First-principles data

ScF3(100) at its fivefold site, ligand transfer F* + SiCl3(CH3) → Cl* + SiFCl2(CH3), which hands Cl to a top Sc atom (originally bonded to 5 F), A = 1.62 nm² per surface cell
functional: rev-vdW-DF2//r2SCAN+rVV10
remark: r2SCAN+rVV10 missed its lab check on barriers; the barrier may be largely the molecule's release from another site
activation barrier (from the adsorbed state): 0.35 eV
transition-state energy (relative to the separated reactants): -0.30 eV
reverse barrier (from the adsorbed products): 0.39 eV

In-Ga-O in the amorphous phase (In:Ga at. ratio 2:1), O atom (neighbours In at 2.02 Å (which has 5 O), In at 2.05 Å (5 O), In at 2.19 Å (6 O); 2.14 Å from the defect) at an O vacancy (charge +2; the missing O was bonded to 4 In; nearest metals In at 2.3 Å, In at 2.3 Å, In at 2.5 Å, In at 2.7 Å and Ga at 3.8 Å), 1 eV broadening, energies calibrated against the measured ZnO peak
functional: r2SCAN with a full core hole
remark: not checked against measurements; a learned potential made the glass
peak cross-section of the O K-edge absorption (1st of 3 peaks): 1.07 Mb
peak cross-section of the O K-edge absorption (2nd of 3 peaks): 0.62 Mb
peak cross-section of the O K-edge absorption (3rd of 3 peaks): 0.54 Mb

ZrN in #225, Ca incorporated on the Zr sublattice
functional: PBEsol on r2SCAN geometries
remark: not checked against measurements
solution energy (against bulk Ca and bulk Zr): 1.07 eV

P6_3mc InN with a substitutional C_In concentration of 8.9×10²⁰ cm⁻³ (2.78% of In sites), q = 0 dopants in a periodic supercell, undoped-host r2SCAN lattice parameters, site symmetry Cs, scalar-relativistic
functional: TASK on r2SCAN geometries
remark: the same calculation in HSE06 missed its lab check
rise of the absorption edge (undoped host with as many electrons in rigid bands): 1.693 eV
optical effective mass (undoped host with as many electrons in rigid bands): 0.390 m_e
unscreened plasma energy (undoped host with as many electrons in rigid bands): 1.77 eV

one HF molecule on free-standing monolayer 1H-MoS2 with a vacancy of one Mo and three of its S neighbours (cut from the upper face)
functional: r2SCAN+rVV10
remark: r2SCAN+rVV10 missed its lab check on the few such cases measured; the defect has reconstructed, with an atom moved to another site; one such state, which may not be the lowest
energy relative to the free gas (dissociated and chemisorbed): -0.57 eV

reaction of SnH2Cl2 with H2 to form SnH3Cl and HCl in the gas phase
functional: CCSD(T)//ωB97X-D3(BJ)
reaction enthalpy at 298 K: 72.4 kJ/mol

non-crystalline In–Ga–Zn oxide with [In]:[Ga]:[Zn] = 1:1:4, O atom (neighbours Zn at 1.96 Å (which has 4 O), In at 2.06 Å (3 O), In at 2.06 Å (4 O); 4.24 Å from the defect) at an O vacancy holding one H (charge 0; as H on metal; the missing O was bonded to 1 Ga and 2 Zn; nearest metals Ga at 1.9 Å, Zn at 2.0 Å, Zn at 2.3 Å, In at 2.8 Å and Zn at 3.5 Å)
functional: HSE06 on r2SCAN geometries
remark: not checked against measurements; a learned potential made the glass; it may ionize in a larger cell; this form is never the stable one in HSE06
isotropic ¹⁷O hyperfine coupling: -64.0 MHz
principal ¹⁷O hyperfine value (smallest in size): -45.0 MHz
principal ¹⁷O hyperfine value (middle in size): -45.0 MHz
principal ¹⁷O hyperfine value (largest in size): -103 MHz

gaseous Ta(NMe2)3, name: tris(dimethylamido)tantalum
functional: binary-encounter-Bethe (BEB) theory on G0W0 levels//ωB97X-D3(BJ)
remark: not checked against measurements
electron-impact ionization rate coefficient (Maxwellian electrons, kT = 2 eV): 6e-15 m³/s
electron-impact ionization rate coefficient (Maxwellian electrons, kT = 3 eV): 2.2e-14 m³/s
electron-impact ionization rate coefficient (Maxwellian electrons, kT = 5 eV): 8e-14 m³/s
electron-impact ionization rate coefficient (Maxwellian electrons, kT = 10 eV): 3e-13 m³/s